Calculations on Si(111) contacted by Y$_{3}$Si$_{5}$, with Ti segregated at the interface with r²SCAN with HSE06 band edges (remark: this method failed its lab check) yield an electron barrier of 0.17 eV and a hole barrier of 0.95 eV.
Calculations on Cmcm CrB(010) on top of P-3m1 Ge$_{2}$Sb$_{2}$Te$_{5}$(0001) with r²SCAN+rVV10 with HSE06 band edges (remark: this method failed a lab check: a barrier's change between two metals on one substrate) yield an electron barrier of 0.06 eV and a hole barrier of 0.27 eV.
With DFT-r2SCAN, we obtain for 3C-SiC(001) contacted by PdAs$_{2}$ an interface energy of 1.20 J/m².
With r²SCAN with hybrid band edges, we obtain for an a-Al$_{0.7}$Sm$_{0.3}$O$_{1.5}$/GaN stack (remark: a learned potential made the glass; 4f levels left out) a hole barrier of 1.275 eV.
With r²SCAN+rVV10, we obtain for F-43m BP(110) on R-3m KPrTe2(10-14) a work of separation of 0.76 J/m², a shortest distance across of 2.40 Å and an interface dipole of 1.19 eV.
Calculations on Si(111) contacted by Ni$_{3}$Si, with Zn segregated at the interface with r²SCAN with HSE06 band edges (remark: this method failed its lab check) yield an electron barrier of 0.59 eV and a hole barrier of 0.53 eV.
With DFT-HSE06, we obtain for interfacial Ga occupying the Si site in the C54-TiSi$_{2}$(311)/Si(111) contact (1.3×10¹⁴ per cm²) (remark: the contact is strongly strained; an idealized interface; the same calculation in r2SCAN failed its lab check) an energy relative to the main interface site (in place of Si, in the interior of Si) of 1.35 eV, an energy relative to the main interface site (in place of Si, in the third atomic layer of Si) of 0.60 eV, an energy relative to the main interface site (in place of Si, in the second atomic layer of Si) of 0.00 eV, an energy relative to the main interface site (in place of Si, in the first atomic layer of Si) of 0.12 eV and an energy relative to the main interface site (in place of Si, in the interior of C54-TiSi2) of 0.79 eV.
With r²SCAN+rVV10, we obtain for Cmcm ZrSi$_{2}$(021) on top of Pbca ZnSb(100) a shortest distance across of 2.39 Å and an interface dipole of 0.18 eV.
With r²SCAN+rVV10, we obtain for Pm-3m ErMg(100) on top of Pmc2$_{1}$ AlGaN$_{2}$(100) [wurtzite (11-20)] (remark: this method failed a lab check: work of separation) a work of separation of 3.79 J/m².
Calculations on interfacial Sn occupying the Si site in the C54-TiSi$_{2}$(010)/Si(001) contact (1.35×10¹⁴ per cm²) with DFT-r2SCAN (remark: the contact is strongly strained; an idealized interface; this method failed its lab check) yield an energy relative to the main interface site (in place of Si, in the interior of Si) of 0.49 eV, an energy relative to the main interface site (in place of Si, in the seventh atomic layer of Si) of 0.46 eV, an energy relative to the main interface site (in place of Si, in the third atomic layer of Si) of 0.31 eV, an energy relative to the main interface site (in place of Si, in the second atomic layer of Si) of 0.00 eV, an energy relative to the main interface site (in place of Si, in the first atomic layer of Si) of 0.09 eV and an energy relative to the main interface site (in place of Si, in the interior of C54-TiSi2) of 0.88 eV.
With DFT-r2SCAN, we obtain for a largely disordered AlBa/a-ZrO$_{2}$ stack, interfacial oxygen 4.5 nm⁻² (remark: a learned potential made the glass; this method failed its lab check) an effective work function of 3.513 eV.
With DFT-HSE06, we obtain for bismuth replacing silicon at the interface between NiSi(212) and Si(001) (1.69×10¹⁴ per cm²) (remark: a lone dopant may differ; an idealized interface; the same calculation in r2SCAN failed its lab check) an electron barrier of 0.53 eV and a hole barrier of 0.62 eV.
Calculations on the F-43m CdSe(100)/P-4m2 InGaAs$_{2}$(001) [zincblende (100)] heterojunction, lattice match 4 with r²SCAN+rVV10 with dielectric-dependent hybrid r²SCAN band edges (remark: not checked against measurements) yield a valence offset (film less substrate) of -0.89 eV and a conduction offset (film less substrate) of 0.28 eV.
Calculations on the BiAl0.25Y0.75O3/BaSnO3 heterojunction, (001) orientation, at the in-plane lattice constant of LaInO3 with a dielectric-dependent hybrid + SOC yield a hole barrier from the first layer into the second of 1.275 eV, a calculated first layer's gap of 3.546 eV and a calculated second layer's gap of 3.041 eV.
With r²SCAN+rVV10, we obtain for Pm-3m PrB6(111) on R-3c TeO3(0001) (remark: this method failed a lab check: work of separation) a work of separation of 5.57 J/m².
Calculations on the F-43m CdTe(110)/Pa-3 PtP$_{2}$(110) heterojunction with r²SCAN+rVV10 with HSE06 band edges yield a valence offset (film less substrate) of -0.19 eV and a conduction offset (film less substrate) of -0.65 eV.